Simulation summary

RhCo, (100)-oriented film, approximately 8 Å in thickness, {0001}-oriented with respect to the parent hexagonal axes
functional: GGA-PBE
magnetic moment: 1.2 Bohr magnetons per atom

rock-salt MnO
functional: vdW-DF-C09
remark: not the ground state
magnetic moment: 2.2 Bohr magnetons per atom